Simulation summary

- ordered Ga<sub>0.75</sub>Al<sub>0.25</sub>P (P-43m), platinum in an interstitial position, ordered alloy: r2SCAN with HSE06 band edges (remark: a lower state may be missing) 0–0 transition energy for electron capture starting from charge state +1 1.74 eV, reorganisation energy λ for electron capture by a centre of charge +1 0.23 eV, mean phonon energy E<sub>ph</sub> for capture of an electron by the +1 charge state 29 meV, lower bound to the Huang-Rhys S factor for electron capture at a centre in charge state +1 8.1, classical energy barrier to non-radiative electron capture by the defect in charge state +1 2.48 eV, full width at half maximum of the emission band at 300 K for electron capture at charge +1 0.27 eV
- cubic TiSrO<sub>3</sub> (Pm-3m), silver in an interstitial position: DD-RSH-CAM (remark: a lower state may be missing; this method missed its lab check on levels) 0–0 transition energy for electron capture starting from charge state +2 2.16 eV, reorganisation energy λ for electron capture by a centre of charge +2 1.33 eV, mean phonon energy E<sub>ph</sub> for capture of an electron by the +2 charge state 75 meV, lower bound to the Huang-Rhys S factor for electron capture at a centre in charge state +2 17.8, classical energy barrier to non-radiative electron capture by the defect in charge state +2 0.13 eV, photoluminescence peak energy for radiative recombination of a conduction-band electron with the defect in charge state +2 0.83 eV
- zinc-blende ZnS (F-43m), titanium atom occupying a zinc lattice site: DD-RSH-CAM (remark: this method missed its lab check on levels) zero-phonon line for hole capture in charge state 0 2.23 eV, lattice relaxation energy for hole capture by the 0 charge state 0.40 eV, avg. phonon energy (h⁺ capture at q = 0) 39 meV, Huang–Rhys factor S (lower bound, hole capture, q = 0) 10.3, classical NMP hole-capture barrier (initial charge state 0) 2.08 eV, PL peak position for radiative hole capture by the 0 charge state 1.83 eV
- ordered Mg<sub>0.5</sub>Zn<sub>0.5</sub>O (Pmc2<sub>1</sub>), iridium atom occupying a zinc lattice site, ordered alloy: DD-RSH-CAM 0–0 transition energy for electron capture starting from charge state +2 2.98 eV, reorganisation energy λ for electron capture by a centre of charge +2 1.35 eV, mean phonon energy E<sub>ph</sub> for capture of an electron by the +2 charge state 83 meV, lower bound to the Huang-Rhys S factor for electron capture at a centre in charge state +2 16.3, classical energy barrier to non-radiative electron capture by the defect in charge state +2 0.49 eV, photoluminescence peak energy for radiative recombination of a conduction-band electron with the defect in charge state +2 1.63 eV
- zinc-blende GaSb (F-43m), Re on Ga's site: DD-RSH-CAM (remark: an unsure finite-size correction) zero-phonon line for hole capture in charge state -1 0.83 eV
- ordered Mg<sub>0.75</sub>Cd<sub>0.25</sub>Te (P-43m), cobalt in an interstitial position, ordered alloy: HSE06 (remark: a lower state may be missing; this method missed its lab check on levels) 0–0 transition energy for electron capture starting from charge state +2 2.05 eV, reorganisation energy λ for electron capture by a centre of charge +2 0.31 eV, mean phonon energy E<sub>ph</sub> for capture of an electron by the +2 charge state 22 meV, lower bound to the Huang-Rhys S factor for electron capture at a centre in charge state +2 14.2, classical energy barrier to non-radiative electron capture by the defect in charge state +2 2.42 eV, photoluminescence peak energy for radiative recombination of a conduction-band electron with the defect in charge state +2 1.74 eV
- ordered Mg<sub>0.5</sub>Zn<sub>0.5</sub>Se (P-4m2), germanium atom occupying a selenium lattice site, ordered alloy: r2SCAN+rVV10 with HSE06 band edges zero-phonon line for hole capture in charge state -1 1.87 eV, lattice relaxation energy for hole capture by the -1 charge state 0.50 eV, avg. phonon energy (h⁺ capture at q = -1) 25 meV, Huang–Rhys factor S (lower bound, hole capture, q = -1) 19.8, classical NMP hole-capture barrier (initial charge state -1) 0.96 eV, full width at half maximum of the emission band at 300 K for hole capture at charge -1 0.39 eV
- ordered In<sub>0.25</sub>Al<sub>0.75</sub>P (P-43m), platinum atom occupying an indium lattice site, ordered alloy: DD-RSH-CAM zero-phonon line for hole capture in charge state -1 1.40 eV, lattice relaxation energy for hole capture by the -1 charge state 0.29 eV, avg. phonon energy (h⁺ capture at q = -1) 34 meV, Huang–Rhys factor S (lower bound, hole capture, q = -1) 8.6, classical NMP hole-capture barrier (initial charge state -1) 1.06 eV, PL peak position for radiative hole capture by the -1 charge state 1.11 eV
- luzonite-type Ga<sub>0.75</sub>Al<sub>0.25</sub>As, iron atom occupying an aluminum lattice site, ordered alloy: HSE06 (remark: this method missed its lab check on levels) 0–0 transition energy for electron capture starting from charge state 0 1.19 eV, reorganisation energy λ for electron capture by a centre of charge 0 0.09 eV, photoluminescence peak energy for radiative recombination of a conduction-band electron with the defect in charge state 0 1.09 eV, full width at half maximum of the emission band at 300 K for electron capture at charge 0 0.16 eV
- FeSi-type RuSi (P2<sub>1</sub>3), platinum in an interstitial position: HSE06 (remark: an unsure finite-size correction; a lower state may be missing; a charge may not be stable; this method missed its lab check on levels) 0–0 transition energy for electron capture starting from charge state 0 0.39 eV, reorganisation energy λ for electron capture by a centre of charge 0 0.08 eV, photoluminescence peak energy for radiative recombination of a conduction-band electron with the defect in charge state 0 0.31 eV, full width at half maximum of the emission band at 300 K for electron capture at charge 0 0.15 eV
- ordered Hf<sub>0.5</sub>Zr<sub>0.5</sub>O<sub>2</sub> (Cmmm), calcium atom occupying a hafnium lattice site: r2SCAN with HSE06 band edges + a polaron self-interaction correction 0–0 transition energy for electron capture starting from charge state -1 4.45 eV, reorganisation energy λ for electron capture by a centre of charge -1 1.36 eV, mean phonon energy E<sub>ph</sub> for capture of an electron by the -1 charge state 51 meV, lower bound to the Huang-Rhys S factor for electron capture at a centre in charge state -1 26.9, classical energy barrier to non-radiative electron capture by the defect in charge state -1 1.75 eV, full width at half maximum of the emission band at 300 K for electron capture at charge -1 0.71 eV
- ZnSe, barium atom occupying a zinc lattice site: HSE06 (remark: a charge may not be stable) 0–0 transition energy for electron capture starting from charge state +1 2.24 eV, reorganisation energy λ for electron capture by a centre of charge +1 0.61 eV, mean phonon energy E<sub>ph</sub> for capture of an electron by the +1 charge state 18 meV, classical energy barrier to non-radiative electron capture by the defect in charge state +1 1.08 eV, photoluminescence peak energy for radiative recombination of a conduction-band electron with the defect in charge state +1 1.63 eV, full width at half maximum of the emission band at 300 K for electron capture at charge +1 0.43 eV